1. In-Ga-Zn oxide (amorphous, 2:1:3 metal atomic ratio), Zn atom (bonded to 4 O; 2.40 Å from the defect) at interstitial H (charge -1; as H on metal; nearest metals Ga at 1.7 Å, Zn at 2.0 Å, Zn at 2.4 Å, Zn at 2.8 Å and Zn at 3.2 Å): LAK on r2SCAN geometries (remark: such values missed their lab check; a learned potential made the glass; usually not the lowest form at this charge) nuclear quadrupole coupling constant C_Q of ⁶⁷Zn -14.6 MHz
2. low-density a-InGaZnO₄ (ρ = 5.24 g/cm³), Zn atom (bonded to 5 O; to 4 O without the defect; 2.89 Å from the defect) at interstitial H (charge +1; as a hydroxyl; nearest metals Ga at 2.5 Å, Zn at 2.5 Å, Zn at 2.9 Å, In at 3.1 Å and In at 3.4 Å): r²SCAN (remark: such values missed their lab check; a learned potential made the glass) nuclear quadrupole coupling constant C_Q of ⁶⁷Zn 17.7 MHz, asymmetry parameter η of the electric field gradient tensor 0.56
3. amorphous In-Zn-O with In:Zn = 1:3, Zn atom (bonded to 4 O; 2.53 Å from the defect) at interstitial H (charge +1; as a hydroxyl; nearest metals Zn at 2.5 Å, Zn at 2.5 Å, Zn at 2.6 Å, Zn at 2.6 Å and Zn at 2.6 Å): HSE06 on r2SCAN geometries (remark: such values missed their lab check; a learned potential made the glass; includes a lasting rearrangement of the glass) nuclear quadrupole coupling constant C_Q of ⁶⁷Zn 9.3 MHz
4. In-Ga-Zn oxide (amorphous, 1:1:2 metal atomic ratio), Zn atom (neighbours O at 1.90, 1.94, 1.94 and 2.02 Å; nearest metal Zn at 3.07 Å; 2.49 Å from the defect) at interstitial H (charge +1; as a hydroxyl; nearest metals Zn at 2.5 Å, Zn at 2.6 Å, Zn at 2.6 Å, Zn at 2.9 Å and Zn at 3.0 Å): r²SCAN (remark: such values missed their lab check; a learned potential made the glass; includes a lasting rearrangement of the glass) nuclear quadrupole coupling constant C_Q of ⁶⁷Zn 17.0 MHz, asymmetry parameter η of the electric field gradient tensor 0.17
5. In-Ga-Zn oxide (amorphous, 1:3:6 metal atomic ratio), Zn atom (bonded to 6 O at 2.00 to 2.48 Å), quenched sample no. 4, free of defects: LAK on r2SCAN geometries (remark: such values missed their lab check; a learned potential made the glass) nuclear quadrupole coupling constant C_Q of ⁶⁷Zn -17.3 MHz